## (10$\bar{1}$) ordered Hf$_{0.75}$Zr$_{0.25}$O$_{2}$ surface in P2, #3
r2SCAN results
surface formation energy: 1.80 J/m²

## P4mm BaTiO3(100) on F-43m GaAs(100), fit 2
r²SCAN+rVV10 with HSE06 band edges results
valence-band offset (film minus the substrate): -2.69 eV
conduction-band offset (film minus the substrate): -0.709 eV